First-principles data

When β-Bi2Ti4O11 is calculated with AM05, the theoretical largest eigenvalue gap in the neighborhood of the Fermi level is 2.066 eV and the theoretical HOMO-LUMO gap is 2.066 eV. When Bi2Ti4O11 (monoclinic, C2/c) is measured, the optical gap is 3.24 eV (powder, UV-Vis diffuse reflectance). When a neutral Se vacancy defect (Vac_Se) (next to 2 Mg and 2 Mn) in Mg2MnSe3 (Cm, no. 8) (simulation box of 30 atoms) is calculated with PBEsol (remark: not the ground state; doubtful: it relaxed to a cell whose proportions differ from the given one's by over 8%), the total magnetic moment per cell is 25 μ_B and the maximum local spin moment is 4.185 μ_B. When a S-on-F substitution (S_F) in CuF3 (R-3c, no. 167) (1 in every 24 substituted) is calculated with r2SCAN, the substitution energy E_sub is 0.1 eV. We ran PBEsol+D3(BJ) on a neutral Sb vacancy in K2Pb2AsSb (P3m1) (24-atom cell, from the pure elements) (remark: doubtful: it includes the strain energy of another functional's geometry) and found that its formation energy E_f is 1.7 eV. When Hf4MoGe3 (I4/mcm, no. 140) is calculated with HSE06 (remark: doubtful: it includes the strain energy of another functional's geometry), the formation enthalpy is -0.7 eV/atom. We ran HSE03 on the ordered Zr0.8Ti0.2N(110) surface (I4/m, no. 87) (film thickness 10.0 Å) and found that its average DOS within approximately ±0.2 eV of the Fermi level is 0.333 states/eV per atom. We ran r2SCAN on the CeAgSi2(001) surface (Cmcm, no. 63) (film thickness 8.3 Å) and found that its average DOS within approximately ±0.2 eV of the Fermi level is 1.818 states/eV per atom, its spin polarization ratio near the Fermi energy is 70.13 % and its maximum local spin moment is 0.738 μ_B. We ran GAM on a Br-on-Se substitution (Br_Se) (site 3 of 3) in ordered Mg0.25Cd0.75Se0.75Te0.25 (P3m1, no. 156) (1 in every 12 substituted) and found that its substitution energy E_sub is 0.2 eV. We ran PBEsol on W substituting for Nb in TaNbN (P-3m1) (1 in 8) and found that its average DOS within approximately ±0.4 eV of the Fermi level is 0.420 states/eV per atom. When NbV3O8 (Pm, no. 6) is calculated with PBEsol, the magnetic moment is 0.3 Bohr magnetons per atom. When TiCo2P2 (P-3m1) is calculated with LAK, the average DOS within approximately ±0.4 eV of the Fermi level is 0.669 states/eV per atom. When a Cd-on-Zn substitution (Cd_Zn) in Ca3Pt7Zn2 (C2/m, no. 12) (1 in every 6 substituted) is calculated with PBEsol, the average DOS within approximately ±0.4 eV of the Fermi level is 0.516 states/eV per atom.